1. intergranular diffusion of Al along the Σ9 (221)[1-10] symmetric tilt boundary in fcc Ir: RPBE (remark: the same calculation in r2SCAN missed its lab check) segregation energy relative to the most stable site in bulk Ir (negative = favourable) -0.13 eV